{"formula": "Mn2Co3Pd3", "sg": "P-4m2", "xc": "PBE", "ρ [g cm⁻³]": 9.371, "average nearest-neighbor distance [angstrom]": 2.594, "lattice parameter a [angstrom]": 3.810, "c [angstrom]": 7.396, "⟨d_NN⟩ (Pd site, 12-fold coordination) [angstrom]": 2.688}
{"formula": "MgZnW2O8", "sg": "P2", "xc": "PET-OMAD-S+D3(BJ) (machine-learned potential)", "lowest zone-center optical phonon frequency (negative if imaginary) [cm^-1]": 95.97}
{"formula": "Ga3AsSb2", "sg": "P3m1", "case": "(0001)-plane biaxial strain: +3%", "xc": "r2SCAN", "E(ε) − E(0) [meV/atom]": 18.23, "average in-plane normal stress (+ tensile, − compressive) [GPa]": 3.490}
{"formula": "Cd5SSe2Te2", "sg": "Imm2", "xc": "Stillinger-Weber (force field)", "remark": "without LO-TO splitting", "top zone-centre optical mode [cm^-1]": 361}